HSE06 gives CNbTi (P4/nmm) (remark: doubtful: it includes the strain energy of another functional's geometry) an enthalpy of formation of -0.60 eV per atom.
r²SCAN predicts that HgSTe<sub>4</sub>Zn<sub>4</sub> (I-4) has an enthalpy of formation of -0.54 eV per atom.